Calculations on ZrO2 in the tetragonal P42/nmc structure with Ga replacing 6.25% of the cations, charge-balanced by vacancies on 1.56% of the O sites (polar-phase (111) in-plane lattice, ε∥ = +1%, this phase in its lowest-energy epitaxial orientation, single quasirandom Zr30Ga2O63 supercell) with r2SCAN meta-GGA (remark: the same calculation in r2SCAN+rVV10 missed its lab check) yield a relative energy with respect to the ferroelectric Pca2_1 film of 3.3 meV per formula unit.
Calculations on the band of the symmetric Mo-N stretch of N bonded to two C and two Mo (mixed with the motion of the slab's own bonds; one mode per cell) at the reacting site before the step NMe2* → NMe* + CH3* (earlier: NMe2 is adsorbed alone) on pristine Mo(110) (lateral cell size 1.1 nm²) with rev-vdW-DF2 (remark: such values missed their lab check in r2SCAN+rVV10) yield a harmonic vibrational frequency of 313 cm-1.
Calculations on aqueous Sc-O scission with HCl as the etching species (ScCl2(H2O)-OSc(OH)2(H2O) cluster for Sc2O3) (route starting with metal binding of the new group, in 1 M pre-associated etchant with 3 extra explicit solvent waters) with LC-ωPBE-D3(BJ)/SMD//B3LYP-D4 (remark: this method missed its lab check; includes the metal's uptake of water; the metal may hold too few waters; forms with a further bridge, which can be much lower, were left out) yield a relative Gibbs energy of the pre-reactive complex (25 °C, separated reactants as zero) of -116.1 kJ mol⁻¹, a ΔG of TS1 for Sc-Cl bond formation at 25 °C with respect to the separate reactants of -100.8 kJ mol⁻¹, a ΔG of the intermediate vs. separated reactants (bond intact, new ligand other than H2O on the metal, 25 °C) of -140.8 kJ mol⁻¹, a Gibbs free energy change ΔG on going from the separated reactants to the second TS (Sc–O scission) at 25 °C of -82.3 kJ mol⁻¹ and a ΔG(separated reactants → product complex) at 25 °C of -107.6 kJ mol⁻¹.
Calculations on a C atom (in C5HCuF6O2; bonded to H and 2 C) of the adsorbed product of the step Si-H* + Cu(hfac)2 → Si-Cu(hfac)* + Hhfac on silicon (100) surface in the 2×1 reconstruction with one hydrogen atom bonded to each dimer atom (0.85 nm⁻² coverage) with HSE06 ΔSCF on r2SCAN+rVV10 geometries (remark: not checked against measurements; the product may have lower forms) yield a C 1s core-level shift with respect to C bound to 4 H atoms in gaseous CH4 of -1.66 eV.
Calculations on the (11-20) facet of NTa [P-6m2] (WC-type structure, 16.1 Å thick slab, stepped surface, 2.88 × 10.17 Å cell, one of the two faces, outermost Ta atom) with r2SCAN meta-GGA (remark: r2SCAN probably overstates the clean faces' magnetism) yield a net Bader charge of 1.47 e, a nearest Ta–N separation of 2.079 Å and a magnetic moment on the atom of 0.08 Bohr magnetons.
Calculations on a Ga atom (bonded to 4 O at 1.84 to 1.87 Å) in amorphous Ga-Zn-O with Ga:Zn = 1:2 (undefected host, quenched structure no. 4) with LAK on r2SCAN geometries (remark: such values missed their lab check; a learned potential made the glass) yield a NQCC C_Q for Ga-71 of 9.9 MHz.
With r2SCAN+rVV10, we obtain for niobium (110) surface, bare before adsorption, with 4.3 × 10¹⁴ F atoms/cm² adsorbed (lateral cell area of 0.92 nm²) a mean net atomic charge (Bader) of added F with 3 Nb neighbours of -0.79 e and a d(F-Nb), mean for added F bonded to 3 Nb of 2.240 Å.
Calculations on the reaction Hf(CH3O)(MeCp)2(CH3)* → Hf(CH3O)(MeCp)2(CH2)* + H* on Hf/N-terminated HfN(100) with harmonic transition-state theory on RPBE//rev-vdW-DF2 (remark: the reactant is unbound in this method, so this means little) yield a base-10 logarithm of the forward reaction rate constant in s⁻¹ at 200 °C of 1.9, a base-10 logarithm of the forward reaction rate constant in s⁻¹ at 300 °C of 3.8 and a base-10 logarithm of the forward reaction rate constant in s⁻¹ at 400 °C of 5.1.
With HSE06-D3(BJ)//r2SCAN+rVV10, we obtain for the reaction Zr(tfac)* + 3 F* → Zr vacancy + ZrF3(tfac)(g) (tfac = trifluoroacetylacetonate) at a top Zr atom (originally bonded to 6 F; already out on the surface, 6.4 Å from its lattice site) on fluorinated m-ZrO2(-111) with 18.0 F/nm² (surface: rebuilt, cell area: 1.33 nm²) (remark: not checked against measurements; the surface has many rebuilt forms, and lower ones may exist; the surface is metastable, as it has a lower form) an energy cost of releasing the etch product from the surface into the gas phase of 3.34 eV.
With B3LYP-D4/C-PCM, we obtain for the first intermediate in the aqueous cleavage of the Si-H bond of SiF3-H by NH2O⁻ (3 further explicit waters, etchant at 1 mol/L, associative path; at this point: adduct) a Si–H(leaving group) distance of 1.476 Å, a new-bond length d(Si–O) of 1.689 Å and an angle of the new bond relative to the bond to the leaving group of 124 deg.
With HSE06 hybrid DFT, we obtain for a Se atom occupying a N lattice site in β-N4Si3 (charge +2, spin 1/2, on the N site with 3 Si at a mean 1.73 Å, about C3h symmetry, nucleus: N with 3 Si at 1.73 Å, 5.76 Å from the atom with the most spin, mean of 2 alike) a smallest-magnitude principal value of the ¹⁴N hyperfine tensor of 0.02 MHz, a ¹⁴N HFC principal value Aii (second largest in magnitude) of 0.02 MHz, a ¹⁴N HFC tensor principal value of greatest magnitude of 2.17 MHz and a core-polarization correction to the ¹⁴N Fermi-contact hyperfine coupling of -0.66 MHz.
With HSE06 at r2SCAN's lattice, we obtain for a vacancy of N next to interstitial H in BN [F-43m] (charge +2, C3v symmetry) (remark: the H fills the vacancy) a H–B bond length at the defect (96-site supercell, single k-point) of 1.447 Å.
With DD-PBE0 on HSE06 geometries, we obtain for a Tc atom occupying a Mg lattice site in periclase (MgO) (charge 0, spin 1/2, about D4h symmetry, nucleus: O with 5 Mg at 2.07 to 2.12 Å and 1 Tc at 2.15 Å, 2.15 Å from the atom with the most spin, mean of 4 alike) an a_iso(¹⁷O) of -0.97 MHz, an electron–nuclear dipolar coupling constant T for ¹⁷O (A∥ = A_iso + 2T) of -5.75 MHz, an oxygen-17 quadrupole coupling constant (QCC) of -2.15 MHz and a Voronoi spin population of the atom of 0.038 electrons.
Calculations on a-In-Ga-Mg-O (In:Ga:Mg = 1:1:1) containing an H_i defect (N = 154 atoms, sample 5) with HSE06 (relaxed in HSE06) + transition-state theory with r2SCAN prefactors (remark: a learned potential made the glass; the activation energy is too high, to judge by measurements on In-Ga-Zn oxides) yield a base-10 logarithm of the defect diffusivity in cm²/s at 100 °C in the +1 charge state of -26.2, a base-10 logarithm of the defect diffusivity in cm²/s at 200 °C in the +1 charge state of -20.6, a base-10 logarithm of the defect diffusivity in cm²/s at 300 °C in the +1 charge state of -16.9 and a base-10 logarithm of the defect diffusivity in cm²/s at 400 °C in the +1 charge state of -14.4.
Calculations on an ordered monolayer of the thiol C6H5F9S (R-SH → RS* + ½ H2, R = 1H,1H,2H,2H-perfluorohexyl) on bare Ru(0001) with r2SCAN+rVV10 on rev-vdW-DF2 geometries (remark: not checked against measurements; a small difference, which magnifies errors) yield a differential reaction energy per molecule from 2.27 to 2.65 molecules/nm² (negative = favorable) of -3.4 eV and a differential reaction energy per molecule from 2.65 to 3.17 molecules/nm² (negative = favorable) of -2.6 eV.
With r2SCAN meta-GGA, we obtain for CuI [F-43m] (in tension along [100], other stresses relaxed) (remark: past the first instability in r2SCAN) an effective elastic modulus of the slowest sound wave at tensile strain ε = 30% of -2.0 GPa, an effective elastic modulus of the slowest sound wave at tensile strain ε = 35% of -17.6 GPa and an effective elastic modulus of the slowest sound wave at tensile strain ε = 52.5% of -505.8 GPa.